First-principles data

With r2SCAN, we obtain for Bi1 P1 Rh2 S2 (space group P2₁) a hole mass (harmonic mean over directions) of 0.507 m_e, a median energy of the optical transitions of 2.676 eV and an energy of mixing from RhBiS and RhPS in the P213 structure of 106.7 meV/atom.
Calculations on a nanosheet of Br2 S2 Zr1 (space group P-1) (1L) with rev-vdW-DF2 yield a hole mass (harmonic mean over directions) of 6.457 m_e.
With PBEsol, we obtain for ordered ZnS₀.₂₅Se₀.₅Te₀.₂₅ (space group Amm2) a hole mass (harmonic mean over directions) of 0.214 m_e.
With rev-vdW-DF2, we obtain for As2 S1 Te2 (space group C2/m) (remark: doubtful: the gap is so narrow that the bands may be inverted) a hole mass (harmonic mean over directions) of 0.103 m_e.
Calculations on ordered MoSe₁.₈Te₀.₂ (space group Cm) with r²SCAN+D3(BJ) yield a hole mass (harmonic mean over directions) of 0.958 m_e.
Calculations on Ca1 Ge1 N4 Si1 Zn1 (space group I-4) with N12 (remark: doubtful) yield a hole mass (harmonic mean over directions) of 1.888 m_e.
With r²SCAN+D3(BJ), we obtain for a sheet of Bi2Sb4S3Te6 (space group Cm) (2 layers) a hole mass (harmonic mean over directions) of 0.517 m_e.
With TASK, we obtain for a nanosheet of tin disulfide (space group R-3m) (N = 3 layers) a hole mass (harmonic mean over directions) of 0.604 m_e.
With PBEsol, we obtain for ordered Mg₀.₅Zn₀.₅WN₂ (space group Imm2) a hole mass (harmonic mean over directions) of 0.510 m_e and an energy of mixing from MgWN2 and ZnWN2 in the P63/mmc structure of -4.271 meV/atom.
Calculations on a nanosheet of Bi2 Pb1 Po4 (space group R-3m) (1L) with rVV10 yield a hole mass (harmonic mean over directions) of 0.328 m_e.
With PBEsol, we obtain for CaSbO4 (space group P-1) (remark: doubtful) a hole mass (harmonic mean over directions) of 7.119 m_e.
With optPBE-vdW, we obtain for Cs₂NiCl₅ (cesium nickel chloride) (space group I4mm) a hole mass (harmonic mean over directions) of 1.979 m_e and a largest spin moment on one atom of 0.668 μB.
With SCAN+rVV10, we obtain for Cs2 K1 Li3 O12 Se3 (space group Imm2) (remark: doubtful) a hole mass (harmonic mean over directions) of 2.552 m_e.
Calculations on Al2 S1 Se1 Te1 (space group Cc) with r2SCAN yield a hole mass (harmonic mean over directions) of 0.653 m_e, a shear modulus (Hill average) of 17.11 GPa, a Young's modulus (Hill average) of 42.39 GPa, an energy of mixing from Al2S2Se and Al2Te2Se in the I41md structure of -0.317 meV/atom, a Poisson's ratio (Hill average) of 0.239 and a longitudinal speed of sound in a polycrystal of 3.841 km/s.
Calculations on a nanosheet of Bi1 Si1 Te3 (space group R-3) (N = 3 layers) with r²SCAN+D3(BJ) yield a hole mass (harmonic mean over directions) of 0.789 m_e.
Calculations on B1 Ga4 P5 (space group R3m) with rMS-RPBEl yield a hole mass (harmonic mean over directions) of 0.241 m_e.
Calculations on BaO₃ (barium oxide) (space group Aea2) with PBEsol yield a hole mass (harmonic mean over directions) of 2.300 m_e, a shear modulus (Hill average) of 17.93 GPa, a Young's modulus (Hill average) of 48.43 GPa, a Poisson's ratio (Hill average) of 0.350, a longitudinal speed of sound in a polycrystal of 4.066 km/s and a transverse speed of sound in a polycrystal of 1.951 km/s.
With HISS, we obtain for nickel chloride (space group P6₃mc) a hole mass (harmonic mean over directions) of 1.136 m_e and a largest spin moment on one atom of 1.712 μB. In the lab, NiCl2 (CdCl2 type, R-3m) shows an ordered moment of 2.11 μB (for Ni).
Calculations on ordered Sc₀.₂₅In₀.₂₅Al₀.₅N (space group C2/m) with HSE06 (remark: doubtful) yield a hole mass (harmonic mean over directions) of 0.706 m_e.
Calculations on MgP2 (space group Pna21) with PBEsol yield a hole mass (harmonic mean over directions) of 0.789 m_e, a shear modulus (Hill average) of 21.46 GPa, a Young's modulus (Hill average) of 57.14 GPa, a Poisson's ratio (Hill average) of 0.331, a longitudinal speed of sound in a polycrystal of 6.387 km/s and a transverse speed of sound in a polycrystal of 3.207 km/s.
With r2SCAN, we obtain for Ag2 Cd1 Ge1 S3 Te1 (space group P1) (remark: doubtful) a hole mass (harmonic mean over directions) of 0.395 m_e.
Calculations on Sr2Sc2Ag2TeSe5 (space group Cm) with r2SCAN yield a hole mass (harmonic mean over directions) of 0.778 m_e, a median energy of the optical transitions of 4.630 eV and an energy of mixing from SrScAgTe3 and SrScAgSe3 in the Cmcm structure of -0.197 meV/atom.
Calculations on MgLi2SiSe3S (space group Cm) with HSE06 (remark: doubtful) yield a hole mass (harmonic mean over directions) of 1.009 m_e.
With LDA, we obtain for Zn2HfO4 (space group Pbam) a hole mass (harmonic mean over directions) of 1.337 m_e.
Calculations on ordered Ca₂Mg₀.₅Cd₀.₅PAs (space group Cm) with vdW-DF yield a hole mass (harmonic mean over directions) of 0.456 m_e.
With PBEsol, we obtain for Be1 Cd2 Se1 Te2 (space group I-4m2) a hole mass (harmonic mean over directions) of 0.211 m_e, a shear modulus (Hill average) of 19.90 GPa, a Young's modulus (Hill average) of 52.73 GPa, an elastic constant C11 of 79.46 GPa and an elastic constant C12 of 26.12 GPa.
Calculations on RbSrSb (rubidium strontium antimonide) (space group P4/nmm) with LAK yield a hole mass (harmonic mean over directions) of 1.014 m_e.
With rMS-RPBEl, we obtain for Zr4SO3H4Br4 (space group R3m) a hole mass (harmonic mean over directions) of 2.022 m_e.
With mBJ, we obtain for Pb6 S1 Se5 (space group P-62m) a hole mass (harmonic mean over directions) of 0.129 m_e.
With r2SCAN, we obtain for LiAuH₂ (lithium gold hydride) (space group R-3m) a hole mass (harmonic mean over directions) of 0.139 m_e.
With MS1, we obtain for Zr₂PdS₆ (zirconium palladium sulfide) (space group P-1) a hole mass (harmonic mean over directions) of 0.701 m_e.
Calculations on a nanosheet of WMo₂S₆ (tungsten molybdenum sulfide) (space group Cm) (1L) with LDA yield a hole mass (harmonic mean over directions) of 0.445 m_e.